RPBE predicts that Ir(111) with Pt in a quarter of its top layer (remark: the added element's arrangement is assumed) has a vacuum work function of 5.31 eV.
r2SCAN+rVV10//rev-vdW-DF2 predicts that a (110)-oriented surface of orthorhombic Rh₂Si (rhodium silicide) (space group Pnma, No. 62) (outer planes as cut: Rh/Rh/Si/Si at depths of 0.0/0.4/0.6/0.8 Å, axes: 5.5 × 3.9 × 7.4 Å) (remark: not checked against measurements) has a vacuum work function of 4.69 eV.
r2SCAN+rVV10 gives Cu(111) with a top layer of composition Cu0.75Sb0.25 (remark: the added element's arrangement is assumed) a vacuum work function of 4.46 eV.
RPBE on r2SCAN+rVV10 geometries gives bare Ru(10-10) a vacuum work function of 4.57 eV.
r²SCAN gives cleavage along a (111) plane decorated with H interstitials in cubic Al (aluminum) (space group Fm-3m, No. 225) (7.26 H per nm² or 1 per 2 primitive cells of the plane, neutral cell, cut between atomic planes 2.30 Å apart, with H on the relaxed surface after cleaving) a vacuum work function (of the face with H) of 3.86 eV.